Calculated properties

| compound | space group | case | theory | remark | result |
|---|---|---|---|---|---|
| monoclinic MnPd4Pt | #12 | - | PBEsol+SOC | not the ground state | electronic density of states near the Fermi level (within about 0.4 eV) 1.104 states/eV per atom; maximum local spin moment 3.900 Bohr magnetons; magnitude of the largest atomic orbital magnetic moment 0.026 Bohr magnetons |
| orthorhombic TiCoCu2 | #69 | - | r2SCAN | - | electronic density of states near the Fermi level (within about 0.4 eV) 0.411 states/eV per atom; Hill shear modulus 67.95 GPa; aggregate Young's modulus Y (VRH) 181.6 GPa; Poisson's ratio (Voigt–Reuss–Hill average) 0.337; polycrystalline P-wave velocity 5.823 km s⁻¹; transverse acoustic velocity vT in polycrystalline form 2.890 km s⁻¹ |
| tetragonal ordered Hf0.25Zr0.25Ti0.5N | #123 | Mo-for-Ti substitution (Mo_Ti), 1 in 8 | vdW-DF-C09 | - | electronic density of states near the Fermi level (within about 0.4 eV) 0.447 states/eV per atom |
| triclinic BiIn2Sb3Te9 | #1 | neutral Sb-on-In antisite defect (Sb_In) (site 1 of 2), 30-atom cell | SG4 | - | electronic density of states near the Fermi level (within about 0.4 eV) 0.277 states/eV per atom |
| YFeSi | P4/nmm | La substituting for Y, 1 in 8 | PBEsol | - | electronic density of states near the Fermi level (within about 0.4 eV) 0.924 states/eV per atom |
| trigonal ordered TaW0.5Mo0.5Se4 | #156 | - | HSE06+D3(BJ) | - | electronic density of states near the Fermi level (within about 0.4 eV) 0.303 states/eV per atom |
| cubic Ba2ZrFeO6 | #225 | La-for-Ba substitution (La_Ba), 1 in 6 | HSE06 | - | electronic density of states near the Fermi level (within about 0.4 eV) 0.018 states/eV per atom |
| hexagonal Sc4C2SbTe | #187 | neutral Te-on-Sc antisite defect (Te_Sc) (site 1 of 2), 32-atom cell | r2SCAN | - | electronic density of states near the Fermi level (within about 0.4 eV) 0.344 states/eV per atom |
| tetragonal CaPdAl6 | #123 | Cu-for-Pd substitution (Cu_Pd), 1 in 4 | rMS-RPBEl | - | electronic density of states near the Fermi level (within about 0.4 eV) 0.268 states/eV per atom |
| cubic TiMnRuSi | #216 | - | r2SCAN | - | electronic density of states near the Fermi level (within about 0.4 eV) 0.647 states/eV per atom; spin polarization near the Fermi level -90.93 %; maximum local spin moment 1.211 Bohr magnetons |
| bcc Cr | - | - | HSEsol | - | electronic density of states near the Fermi level (within about 0.4 eV) 0.426 states/eV per atom |
| hexagonal Pd6Ag2Ge | #189 | neutral Ag vacancy (V_Ag), 27-atom cell | HSE06 | - | electronic density of states near the Fermi level (within about 0.4 eV) 0.314 states/eV per atom |